clean (010) surface of β-Ga2O3, surface Ga atom (bonded to 3 O, and to F of the adsorbate; 0.1 Å below the adsorbate-free surface's top heavy atom; one of 2 alike) beside reacted WF6 (split into F5W (on Ga and O) and F (on Ga)), surface coverage 0.73 nm⁻² by r²SCAN ΔSCF on r²SCAN+rVV10 geometries (remark: its lab check passed, but had no case like this; the surface is metastable, as it has a lower form; its calibration, in a metal, may not carry over; other products may be lower) => Ga 2p3/2 BE (vs. E_vac of the adsorbate-free surface, one-point calibration to experiment) 1123.20 eV